compound & symmetry & system & method & remark & result \\
\hline
Co6Ti7 (10-11) surface & R-3m & t_film = 8.3 Å & hybrid DFT (HSE06) & - & calculated bandgap energy 0.0 eV \\
ClSbSe & - & I atom occupying a Cl lattice site (ICl) in a sheet, 1 of 12 replaced & DFT (r2SCAN) & doubtful & VBM depth below vacuum 6.0 eV \\